At the r2SCAN+rVV10 level, PtTlBi in F-43m shows a bulk modulus of 91 GPa. According to r2SCAN meta-GGA, In9Ga4BiP12 in R3 has a bulk modulus of 69 GPa. According to r2SCAN meta-GGA, Zr5In4 in P4/mmm, #123 has a bulk modulus of 98 GPa. According to r2SCAN meta-GGA, Be4ZrN4 in C2/c, #15 has a bulk modulus of 194 GPa. At the r2SCAN+rVV10 level, LiPd2Al in I4/mmm, #139 shows a bulk modulus of 137 GPa. At the DFT (PBEsol) level, ScNbSi in Pnma, #62 shows a bulk modulus of 126 GPa. According to r2SCAN meta-GGA, Li4SiO4 in Cmcm has a bulk modulus of 98 GPa. At the r2SCAN+rVV10 level, ordered CdTe0.25Se0.75 in Pmm2, #25 shows a bulk modulus of 51 GPa. At the r2SCAN meta-GGA level, HfMoGa6 in Cmmm, #65 shows a bulk modulus of 131 GPa. According to r2SCAN meta-GGA, La4Ti26N39 in C2/m, #12 has a bulk modulus of 168 GPa. According to r2SCAN+rVV10, NaNbMo3Se6S2 in P6_3/mmc, #194 has a bulk modulus of 39 GPa. According to r2SCAN+rVV10, KAlSiTeSe3 in P1, #1 has a bulk modulus of 18 GPa.